Computed values

- MgTaN2 [R-3m]: r2SCAN, for the best-conducting or the mean polarisation interband onset energy (interband ε₂ = 1, best-conducting or average polarisation) 2.68 eV, energy of the first plasmon for the polarisation of highest conductivity or averaged over polarisations 2.23 eV
- ZrTeSe [P3m1, trigonal]: r2SCAN+D4, for the best-conducting or the mean polarisation interband onset energy (interband ε₂ = 1, best-conducting or average polarisation) 0.63 eV